DFT results

[r²SCAN ΔSCF on r²SCAN+rVV10 geometries] bare amorphous InGaZnO4, In atom (bonded to 2 C and N, and to O of the surface) of intact adsorbed (3-dimethylaminopropyl)dimethylindium, coverage 0.86 per nm² (remark: not checked against measurements; one small patch, and a learned potential made the glass; partly dissociated, with a bond stretched by over 18%; at best metastable, as a reacted form is lower): core-level In 3d5/2 binding-energy shift (relative to In bonded to 3 C and N in gaseous InMe2(dmp)) = 1.64 eV, initial-state part of the In 3d5/2 shift (relative to In bonded to 3 C and N in gaseous InMe2(dmp)) = 2.47 eV, final-state (screening) part of the In 3d5/2 shift (relative to In bonded to 3 C and N in gaseous InMe2(dmp)) = -0.83 eV